Computed values

the reaction AlCpI2* → AlCpI* + I* on Al-terminated D023-ZrAl3(110)
functional: rev-vdW-DF2
d(Al–I) at the transition state for the bond being cleaved: 3.37 Å
modulus of the imaginary harmonic frequency of the transition structure on a rigid slab: 21 cm⁻¹
net Bader charge of the adsorbate at the transition state: -1.26 e
ΔZPE‡ (forward): 0.00 eV